Simulation summary

bond cleavage in HCHO* to yield HCO* and H* on Ir(111) with an acetylacetonate adlayer of 3.1 ligands nm⁻², 1.61 nm² cell, acac: acetylacetonate
functional: rev-vdW-DF2
remark: this method missed its lab check on clean surfaces' barriers; the layer rearranges into a lower form than its reference; the layer has a lower arrangement that the search missed; the layer rearranges into a higher form than its reference, and a lower one may exist; the search may have missed a lower arrangement of the layer; the saddle is mainly another motion than the bond's breaking
reverse barrier referenced to the products adsorbed separately: 0.47 eV

monoclinic ZrO2 in P21/c, Nb_Zr, charge 0, spin 1/2, about C1 symmetry, nucleus: O with 1 Nb at 2.13 Å and 3 Zr at 2.16 to 2.27 Å, 2.13 Å from the atom with the most spin
functional: r²SCAN on HSE06 geometries
remark: in a test radical the isotropic part was over 25% off the all-electron value
¹⁷O isotropic hyperfine coupling constant: -1.24 MHz
¹⁷O anisotropic hfi parameter (A∥ − a)/2: -2.80 MHz